DFT results

Compound	Space group	System	Functional	Remark	Result
CSi3Ti5	P63/mcm	biaxially strained by +0.5% in the (0001) plane	CHGNet 0.3.0 (machine-learned potential)	-	strain energy 0.548 meV per atom; mean in-plane stress (negative in compression) 1.176 GPa
BaCrSb2	I4/mmm	-	DFT-PBE	not the ground state	density of states within about 0.2 eV of the Fermi energy 0.494 states/eV per atom; spin polarisation in the vicinity of the Fermi level 78.88 %; highest spin moment of any atom 3.593 Bohr magnetons
Cu2GaInO4	P-6m2	uniaxially strained by +1.5% along [0001]	DFT-PBE	-	mean strain normal to the load axis -0.547 %
Ga4O8Sn	C2/m	-	DFT-PBEsol	-	ΔH_f -1.92 eV atom⁻¹